Computed values

| Formula | Symmetry | Case | Method | Remark | Result | lab value |
|---|---|---|---|---|---|---|
| Co3Ag | Pmmm | -3% biaxial strain in the (001) plane | PBE | - | DOS within ~0.2 eV of E_F 1.083 states/eV per atom; average electron speed at the Fermi level 2.650 10⁵ m/s; spin polarization around the Fermi energy -72.22 %; largest on-site spin moment 1.689 μB | - |
| GeSi7 | P-43m | -1.5% biaxial strain in the (001) plane | GW (G₀W₀@PBE) | - | calculated min. direct gap 0.720 eV | - |
| lead zirconate titanate 50/50 | P4/mmm | starting from the P4/mmm structure | SevenNet-l3i5 (machine-learned potential) | - | compression modulus 163 GPa | PbZr0.5Ti0.5O3 (alloy): bulk modulus = 76 GPa (ceramic, sample possibly porous) |
| Mo2Ti2S7Se | P3m1 | - | r2SCAN+rVV10 | - | calculated band gap E_g 0.0 eV | - |
| Co₅Ni | P2/m | -1.5% equibiaxial strain in (001) | PBEsol | - | cell volume per atom 10 Å3/atom | - |
| MnNiCl₂I₂ | Cm | +0.8% [001] uniaxial strain | LDA | - | cell volume per atom 23 Å3/atom | - |
| MgCuSnGeO6 | R3 | - | TPSS | - | total magnetic moment per atom 0.1 μ_B/atom | - |
| antifluorite dimagnesium stannide | - | - | r2SCAN | - | a-axis lattice constant 6.750 angstrom; mass per unit volume 3.614 g/cc; mean NN distance 2.923 angstrom | a = 6.777 Å (fluorite type (C1)), density = 3.53 g/cm³ (298 K) |
| TiTaC₂ | R-3m | - | PBEsol | - | a-axis lattice constant 3.097 angstrom; c 15.11 angstrom; mass per unit volume 10.03 g/cc; mean NN distance 2.181 angstrom; minimum first-shell distance around Ti 2.174 angstrom; longest Ti–neighbour distance in the first coordination sphere 2.174 angstrom | - |
| Ga4SeS3 | P-3m1 | P-3m1 order with 17% unlike pairs | PBE+D3(BJ) | - | enthalpy of formation -0.7 eV per atom | - |
| Li2NbBiO6 | R3 | +2% uniaxial strain along [0001], other dimensions held | LDA | - | electron effective mass m* 0.61 m0 | - |
| CsCl-type ruthenium monosilicide | - | - | RPBE | without LO-TO splitting | highest optical phonon frequency at Γ 216 cm^-1 | - |
| W₃CP₂ | R32 | using the Ta₃CP₂ cell parameters | PBE | - | DOS within ~0.2 eV of E_F 0.459 states/eV per atom | - |
| PdCrO₂ delafossite | - | strained +2.4% in shear between [0001] and [1-100] | PBE | not the ground state; doubtful | DOS within ~0.2 eV of E_F 0.328 states/eV per atom; spin polarization around the Fermi energy 20.32 % | - |
| WFeCo₂P₂ | Pmc2₁ | -1.5% equibiaxial strain in (001) | PBE | - | cell volume per atom 11 Å3/atom | - |
| VMoN₂ | P-6m2 | - | PBE | - | cell volume per atom 9 Å3/atom | - |